crystal, symmetry, case, method, remark, isotropic ²⁹Si hyperfine parameter A_iso [MHz], ²⁹Si anisotropic HFCC A_aniso (A∥ = A_iso + 2A_aniso) [MHz]
3C-SiC, -, "zinc replacing silicon (Zn_Si), 3C polytype, charge -1, spin 1/2, about C3v symmetry, nucleus: Si with 4 C at 1.86 to 1.90 Å, 1.86 Å from the atom with the most spin, mean of 3 alike", DFT-HSE06, the isotropic part lacks core polarization, 25.6, 0.55
diamond cubic Si, Fd-3m, "Ag on Si's site, charge +1, spin 1, about Cs symmetry, nucleus: Si with 4 Si at 2.34 to 2.38 Å, 6.09 Å from the atom with the most spin", DD-PBE0 on HSE06 geometries, the ground state is unsure; the isotropic part lacks core polarization, -2.96, -1.34